Q: What does PET-OMat-S (machine-learned potential) give for ZrTaGa4 [P6/mmm] (remark: doubtful: the cell is unstable against strain in DFT)?
A: The elastic tensor component C11 is 98.70 GPa, the elastic tensor component C12 is 131.3 GPa, the elastic tensor component C13 is 93.81 GPa, the elastic tensor component C33 is 151.6 GPa and the elastic tensor component C44 is 55.92 GPa.

Q: What does PET-OMat-S (machine-learned potential) give for MgNbRh₂ [Fm3̄m] (at the lattice parameters of MgNbFe₂)?
A: The elastic tensor component C11 is 313.6 GPa, the elastic tensor component C12 is 322.6 GPa and the elastic tensor component C44 is 119.0 GPa.

Q: What does MACE-MPA-0 (machine-learned potential) give for In₂PbMo₂O₈ [R3̄m]?
A: The elastic tensor component C11 is 21.34 GPa, the elastic tensor component C12 is 25.57 GPa, the elastic tensor component C13 is 15.59 GPa, the elastic tensor component C33 is 22.61 GPa and the elastic tensor component C44 is -70.67 GPa.

Task: estimate the SevenNet-l3i5 (machine-learned potential) result for Rb₃CrSe₄ [I4̄3m].
Answer: elastic tensor component C11 26.10 GPa, elastic tensor component C12 11.19 GPa and elastic tensor component C44 -1.84 GPa

Task: estimate the PET-OMat-S (machine-learned potential) result for InGa₂ [I4/mmm].
Answer: elastic tensor component C11 39.99 GPa, elastic tensor component C12 41.35 GPa, elastic tensor component C13 28.95 GPa, elastic tensor component C33 44.34 GPa and elastic tensor component C44 -5.19 GPa

Task: estimate the PBEsol result for In₂B₃N₅ [I4̄m2] (remark: doubtful: the cell is unstable against strain in DFT).
Answer: elastic tensor component C11 474.4 GPa, elastic tensor component C12 75.30 GPa, elastic tensor component C13 157.9 GPa, elastic tensor component C33 495.6 GPa and elastic tensor component C44 -122.3 GPa

Q: What does PET-OMAD-S+D3(BJ) (machine-learned potential) give for Na₂InAlSe₄ [I4̄] (remark: doubtful: it relaxed to a cell whose proportions differ from the given one's by over 8%)?
A: The elastic tensor component C11 is 74.40 GPa, the elastic tensor component C12 is 34.81 GPa, the elastic tensor component C13 is 15.41 GPa, the elastic tensor component C33 is 34.69 GPa and the elastic tensor component C44 is 16.23 GPa.

Task: estimate the PBEsol result for NbCr₄Al₃ [P4/mmm].
Answer: elastic tensor component C11 248.4 GPa, elastic tensor component C12 108.9 GPa, elastic tensor component C13 90.45 GPa, elastic tensor component C33 227.3 GPa, elastic tensor component C44 102.3 GPa and Poisson's ratio (Voigt–Reuss–Hill average) 0.241

Q: What does MACE-MPA-0 (machine-learned potential) give for YScCu₂O₂Se₂ [P4mm]?
A: The elastic tensor component C11 is 142.3 GPa, the elastic tensor component C12 is 30.31 GPa, the elastic tensor component C13 is 37.49 GPa, the elastic tensor component C33 is 81.53 GPa and the elastic tensor component C44 is -31.65 GPa.

Task: estimate the MACE-MPA-0 (machine-learned potential) result for Ir₇Ge₃Si [P6̄m2].
Answer: elastic tensor component C11 315.1 GPa, elastic tensor component C12 325.5 GPa, elastic tensor component C13 216.8 GPa, elastic tensor component C33 270.9 GPa and elastic tensor component C44 -41.08 GPa

Q: What does MACE-MPA-0 (machine-learned potential) give for WMoCo [P3m1]?
A: The elastic tensor component C11 is 266.0 GPa, the elastic tensor component C12 is 276.3 GPa, the elastic tensor component C13 is 152.9 GPa, the elastic tensor component C33 is 316.2 GPa and the elastic tensor component C44 is -184.5 GPa.

Q: What does PET-OMat-S (machine-learned potential) give for MnGe₄Se₅ [I4] (remark: not the ground state)?
A: The elastic tensor component C11 is 104.4 GPa, the elastic tensor component C12 is 19.54 GPa, the elastic tensor component C13 is 11.22 GPa, the elastic tensor component C33 is 62.30 GPa and the elastic tensor component C44 is -16.70 GPa.

Q: What does r2SCAN+D3(BJ) give for SiCl₄ [I4̄3m]?
A: The elastic tensor component C11 is 3.72 GPa, the elastic tensor component C12 is 4.91 GPa and the elastic tensor component C44 is 5.14 GPa.

Task: estimate the MACE-MPA-0 (machine-learned potential) result for PdIrSi₂ [P4mm].
Answer: elastic tensor component C11 165.1 GPa, elastic tensor component C12 181.7 GPa, elastic tensor component C13 128.6 GPa, elastic tensor component C33 296.5 GPa and elastic tensor component C44 74.34 GPa

Q: What does MACE-MPA-0 (machine-learned potential) give for VTaGe [I4/mmm]?
A: The elastic tensor component C11 is 153.6 GPa, the elastic tensor component C12 is 190.2 GPa, the elastic tensor component C13 is 110.1 GPa, the elastic tensor component C33 is 342.6 GPa and the elastic tensor component C44 is 60.60 GPa.

Task: estimate the PET-OMat-S (machine-learned potential) result for YLi₂Ga₂ [I4/mmm].
Answer: elastic tensor component C11 103.4 GPa, elastic tensor component C12 -1.16 GPa, elastic tensor component C13 37.79 GPa, elastic tensor component C33 77.28 GPa and elastic tensor component C44 -15.12 GPa

Q: What does PET-OMAD-S (machine-learned potential) give for Ag₃Sn₄ [R3̄m]?
A: The elastic tensor component C11 is 79.24 GPa, the elastic tensor component C12 is 54.26 GPa, the elastic tensor component C13 is 56.29 GPa, the elastic tensor component C33 is 74.12 GPa and the elastic tensor component C44 is 1.80 GPa.

Q: What does MACE-MPA-0 (machine-learned potential) give for NiAuAgIn [F4̄3m]?
A: The elastic tensor component C11 is 112.0 GPa, the elastic tensor component C12 is 115.8 GPa and the elastic tensor component C44 is 48.07 GPa.

Q: What does MACE-MPA-0 (machine-learned potential) give for AuPbBi [P3m1]?
A: The elastic tensor component C11 is 39.95 GPa, the elastic tensor component C12 is 20.59 GPa, the elastic tensor component C13 is 8.83 GPa, the elastic tensor component C33 is 14.42 GPa and the elastic tensor component C44 is -0.23 GPa.

Q: What does MACE-MPA-0 (machine-learned potential) give for PuSn [Fm-3m] (remark: not the ground state)?
A: The elastic tensor component C11 is 97.85 GPa, the elastic tensor component C12 is 0.47 GPa and the elastic tensor component C44 is -11.03 GPa.

Q: What does SevenNet-0 (machine-learned potential) give for YAg₃Sb₂ [P3̄m1]?
A: The elastic tensor component C11 is 102.6 GPa, the elastic tensor component C12 is 62.64 GPa, the elastic tensor component C13 is 53.91 GPa, the elastic tensor component C33 is 80.01 GPa and the elastic tensor component C44 is 11.13 GPa.

Q: What does SevenNet-0 (machine-learned potential) give for ZrNiAuSi₂ [I4̄m2] (at the lattice parameters of ZrNiCuSi₂)?
A: The elastic tensor component C11 is 285.2 GPa, the elastic tensor component C12 is 286.3 GPa, the elastic tensor component C13 is 250.4 GPa, the elastic tensor component C33 is 359.2 GPa and the elastic tensor component C44 is 52.31 GPa.

Task: estimate the PBEsol result for CaPdO3 [P63mc] (remark: doubtful: the cell is unstable against strain in DFT).
Answer: elastic tensor component C11 86.65 GPa, elastic tensor component C12 21.58 GPa, elastic tensor component C13 18.30 GPa, elastic tensor component C33 250.6 GPa and elastic tensor component C44 -42.01 GPa

Task: estimate the r2SCAN result for PtAl₃ [P6₃/mmc] (remark: doubtful: the cell is unstable against strain in DFT).
Answer: elastic tensor component C11 75.41 GPa, elastic tensor component C12 242.7 GPa, elastic tensor component C13 75.72 GPa, elastic tensor component C33 307.5 GPa and elastic tensor component C44 47.02 GPa

Task: estimate the PET-OMat-S (machine-learned potential) result for Pd₃In [Fm3̄m].
Answer: elastic tensor component C11 124.2 GPa, elastic tensor component C12 146.4 GPa and elastic tensor component C44 82.64 GPa

Q: What does PBEsol give for Ru₂Sb₃ [R3̄c] (remark: doubtful: the cell is unstable against strain in DFT)?
A: The elastic tensor component C11 is 111.0 GPa, the elastic tensor component C12 is 175.0 GPa, the elastic tensor component C13 is 111.7 GPa, the elastic tensor component C33 is 172.9 GPa and the elastic tensor component C44 is 77.35 GPa.

Task: estimate the PET-MAD-S 1.6+D3(BJ) (machine-learned potential) result for AuVF6 [R-3] (remark: doubtful: the cell is unstable against strain in DFT).
Answer: elastic tensor component C11 35.42 GPa, elastic tensor component C12 33.49 GPa, elastic tensor component C13 21.55 GPa, elastic tensor component C33 25.89 GPa and elastic tensor component C44 -15.15 GPa

Q: What does WC give for CsBr₃ [R3̄m] (remark: doubtful: it relaxed to a cell whose proportions differ from the given one's by over 8%)?
A: The elastic tensor component C11 is 13.17 GPa, the elastic tensor component C12 is 10.98 GPa, the elastic tensor component C13 is 7.93 GPa, the elastic tensor component C33 is 10.02 GPa and the elastic tensor component C44 is -1.16 GPa.

Q: What does r2SCAN give for Pd₄SnSb [P4mm] (remark: doubtful: the cell is unstable against strain in DFT)?
A: The elastic tensor component C11 is 150.9 GPa, the elastic tensor component C12 is 127.6 GPa, the elastic tensor component C13 is 114.5 GPa, the elastic tensor component C33 is 218.9 GPa and the elastic tensor component C44 is -74.85 GPa.

Q: What does PET-MAD-S 1.6 (machine-learned potential) give for Fr3Rb2AgSbP [R3m]?
A: The elastic tensor component C11 is 24.00 GPa, the elastic tensor component C12 is 18.18 GPa, the elastic tensor component C13 is 5.29 GPa, the elastic tensor component C33 is 30.06 GPa and the elastic tensor component C44 is -5.73 GPa.

Q: What does MACE-MPA-0 (machine-learned potential) give for MgIr₂Ga₂ [P4/mbm] (remark: doubtful: the cell is unstable against strain in DFT)?
A: The elastic tensor component C11 is 66.08 GPa, the elastic tensor component C12 is 324.4 GPa, the elastic tensor component C13 is 126.0 GPa, the elastic tensor component C33 is 374.4 GPa and the elastic tensor component C44 is 64.61 GPa.

Task: estimate the r2SCAN result for Hf₃GaC [Pm3̄m] (remark: doubtful).
Answer: elastic tensor component C11 310.7 GPa